Task: estimate the r2SCAN-D4//ωB97X-D3(BJ) result for dissociative electron ionisation of an isolated AlHBr2 molecule into AlBr2⁺, atomic hydrogen and 2 outgoing electrons (remark: not checked against measurements).
Answer: Eth (thermochemical, 0 K) 10.99 eV

Q: What does CCSD(T)//ωB97X-D3(BJ) give for the gas-phase dissociative electron attachment e⁻ + CoHF2 → CoHF⁻ + F (remark: not checked against measurements; spin-contaminated)?
A: The Eth (thermochemical, 0 K) is 2.21 eV.

Task: estimate the ωB97M-V//ωB97X-D3(BJ) result for the gas-phase dissociative ionization e⁻ + GaHI → GaI + H⁺ + 2 e⁻ (remark: not checked against measurements).
Answer: Eth (thermochemical, 0 K) 14.48 eV

Q: What does CCSD(T)//ωB97X-D3(BJ) give for the gas-phase dissociative ionization e⁻ + GaMeI → GaMe⁺ + I + 2 e⁻ (remark: not checked against measurements)?
A: The Eth (thermochemical, 0 K) is 9.50 eV.

Task: estimate the B2GP-PLYP-D3(BJ)//ωB97X-D3(BJ) result for the gas-phase dissociative electron attachment e⁻ + AlMe2(nBu) → AlMe(nBu)⁻ + CH3 (remark: not checked against measurements).
Answer: Eth (thermochemical, 0 K) 2.58 eV

Task: estimate the ωB97M-V//ωB97X-D3(BJ) result for the gas-phase ion-pair formation e⁻ + Ir(CNMe) → Ir⁺ + CNMe⁻ (as loosely held pieces) + e⁻ (CNMe: methyl isocyanide) (remark: not checked against measurements; a ground state's spin is unsure).
Answer: Eth (thermochemical, 0 K) 11.61 eV

Q: What does r2SCAN-D4//ωB97X-D3(BJ) give for dissociative ionization of gaseous SiCl(OH) by electron impact to give SiCl + OH⁺ + 2 e⁻ (remark: not checked against measurements)?
A: The Eth (thermochemical, 0 K) is 18.14 eV.

Task: estimate the r2SCAN-D4//ωB97X-D3(BJ) result for the gas-phase dissociative electron attachment e⁻ + RhMeF → RhF⁻ + CH3 (remark: not checked against measurements; a ground state's spin is unsure; an electronic state is unsure).
Answer: Eth (thermochemical, 0 K) 0.85 eV

Task: estimate the ωB97M-V//ωB97X-D3(BJ) result for the gas-phase dissociative electron attachment e⁻ + MoO2Cl(OEt) → MoO2(OEt)⁻ + Cl (remark: not checked against measurements).
Answer: Eth (thermochemical, 0 K) 2.29 eV

Q: What does r2SCAN-D4//ωB97X-D3(BJ) give for the gas-phase dissociative ionization e⁻ + BH(NH3) → BH + NH3⁺ + 2 e⁻ (remark: not checked against measurements; a ground state's spin is unsure)?
A: The Eth (thermochemical, 0 K) is 11.08 eV.

Q: What does r2SCAN-D4//ωB97X-D3(BJ) give for the polar dissociation of an isolated FeBr2(CO) molecule to FeBr2⁻ and CO⁺ by electron impact (remark: not checked against measurements)?
A: The Eth (thermochemical, 0 K) is 12.46 eV.

Q: What does CCSD(T)//ωB97X-D3(BJ) give for the gas-phase dissociative ionization e⁻ + YMe → Y + CH3⁺ + 2 e⁻ (remark: not checked against measurements; an atom's spin-orbit lowering may be too small)?
A: The Eth (thermochemical, 0 K) is 12.68 eV.

Task: estimate the r2SCAN-D4//ωB97X-D3(BJ) result for the gas-phase ion-pair formation e⁻ + Si(NH2)(NMe2)3 → Si(NMe2)3⁺ + NH2⁻ + e⁻ (remark: not checked against measurements).
Answer: Eth (thermochemical, 0 K) 8.88 eV

Task: estimate the r2SCAN-D4//ωB97X-D3(BJ) result for dissociative attachment (e + OsCl → Os⁻ + Cl, gas phase) (remark: not checked against measurements; includes a large, rough spin-orbit shift).
Answer: Eth (thermochemical, 0 K) 2.79 eV

Q: What does PBE0-D3(BJ)//ωB97X-D3(BJ) give for dissociative ionization of gaseous HfCl(OH)2 into Hf(OH)2 + Cl⁺ + 2 e⁻ by electron impact (remark: not checked against measurements)?
A: The Eth (thermochemical, 0 K) is 18.23 eV.

Q: What does PBE0-D3(BJ)//ωB97X-D3(BJ) give for the gas-phase ion-pair formation e⁻ + Mo(CO)2(PH3) → Mo(CO)(PH3)⁻ (rearranged) + CO⁺ + e⁻ (remark: not checked against measurements)?
A: The Eth (thermochemical, 0 K) is 14.51 eV.

Task: estimate the PBE0-D3(BJ)//ωB97X-D3(BJ) result for the gas-phase dissociative electron attachment e⁻ + Ga(EtCp)Me → GaMe + EtCp⁻ (remark: not checked against measurements).
Answer: Eth (thermochemical, 0 K) -0.37 eV

Q: What does PBE0-D3(BJ)//ωB97X-D3(BJ) give for dissociative electron ionisation of an isolated PHF molecule into PH⁺, atomic fluorine and 2 outgoing electrons (remark: not checked against measurements)?
A: The Eth (thermochemical, 0 K) is 14.86 eV.

Q: What does ωB97M-V//ωB97X-D3(BJ) give for the gas-phase ion-pair formation e⁻ + Si(O)HMe → Si(O)Me⁺ + H⁻ + e⁻ (remark: not checked against measurements)?
A: The Eth (thermochemical, 0 K) is 10.91 eV.

Q: What does B2GP-PLYP-D3(BJ)//ωB97X-D3(BJ) give for the gas-phase ion-pair formation e⁻ + C2H5Cl → CH3CHCl⁺ + H⁻ + e⁻ (parent molecule: chloroethane) (remark: not checked against measurements)?
A: The Eth (thermochemical, 0 K) is 11.33 eV.

Q: What does r2SCAN-D4//ωB97X-D3(BJ) give for the gas-phase dissociative electron attachment e⁻ + WCp(CO) → W(CO) + Cp⁻ (remark: not checked against measurements; a ground state's spin is unsure)?
A: The Eth (thermochemical, 0 K) is 2.72 eV.

Task: estimate the ωB97M-V//ωB97X-D3(BJ) result for dissociative ionization of gaseous LaCl2(NCO) by electron impact to give LaCl2 + NCO⁺ + 2 e⁻ (remark: not checked against measurements).
Answer: Eth (thermochemical, 0 K) 16.97 eV

Task: estimate the r2SCAN-D4//ωB97X-D3(BJ) result for the gas-phase dissociative ionization e⁻ + AlH2(iPr) → AlH(iPr)⁺ + H + 2 e⁻ (remark: not checked against measurements).
Answer: Eth (thermochemical, 0 K) 9.98 eV

Task: estimate the PBE0-D3(BJ)//ωB97X-D3(BJ) result for the gas-phase reaction e + TiBr → Br⁺ + Ti + 2e (remark: not checked against measurements; includes a large, rough spin-orbit shift; a ground state's spin is unsure).
Answer: Eth (thermochemical, 0 K) 15.83 eV

Task: estimate the B2GP-PLYP-D3(BJ)//ωB97X-D3(BJ) result for the NCCC⁻ + H dissociation channel of electron attachment to an isolated HC3N molecule (parent molecule: cyanoacetylene) (remark: not checked against measurements).
Answer: Eth (thermochemical, 0 K) 1.44 eV

Q: What does ωB97M-V//ωB97X-D3(BJ) give for the gas-phase dissociative electron attachment e⁻ + TiCp(OMe) → Ti(OMe)⁻ + Cp (remark: not checked against measurements)?
A: The Eth (thermochemical, 0 K) is 3.80 eV.

Q: What does r2SCAN-D4//ωB97X-D3(BJ) give for the gas-phase dissociative ionization e⁻ + Mg(tBu)Cl → MgCl + tBu⁺ + 2 e⁻ (remark: not checked against measurements)?
A: The Eth (thermochemical, 0 K) is 8.46 eV.

Q: What does ωB97M-V//ωB97X-D3(BJ) give for dissociative ionization of gaseous (CH2SiH3)2 into SiH3CHCH2SiH3 + H⁺ + 2 e⁻ by electron impact (parent molecule: 1,4-disilabutane) (remark: not checked against measurements)?
A: The Eth (thermochemical, 0 K) is 17.46 eV.

Q: What does PBE0-D3(BJ)//ωB97X-D3(BJ) give for dissociative electron ionisation of an isolated SiHCl3 molecule into SiHCl2⁺, atomic chlorine and 2 outgoing electrons (remark: not checked against measurements)?
A: The Eth (thermochemical, 0 K) is 12.51 eV.

Q: What does PBE0-D3(BJ)//ωB97X-D3(BJ) give for the gas-phase dissociative electron attachment e⁻ + SiH3(nBu) → SiH3 + nBu⁻ (remark: not checked against measurements)?
A: The Eth (thermochemical, 0 K) is 3.62 eV.

Q: What does PBE0-D3(BJ)//ωB97X-D3(BJ) give for dissociative ionization of gaseous Si2H3 by electron impact to give SiH2 + SiH⁺ + 2 e⁻ (parent molecule: disilenyl radical) (remark: not checked against measurements)?
A: The Eth (thermochemical, 0 K) is 10.76 eV.

Q: What does ωB97M-V//ωB97X-D3(BJ) give for dissociative ionization of gaseous TiCl(NH2)2 by electron impact to give TiCl(NH2) + NH2⁺ + 2 e⁻ (remark: not checked against measurements)?
A: The Eth (thermochemical, 0 K) is 15.08 eV.